{"formula": "Bi2Pd2RbCs3As2", "sg": "Amm2, no. 38", "xc": "DFT (LDA)", "volume per atom [A^3/atom]": 34}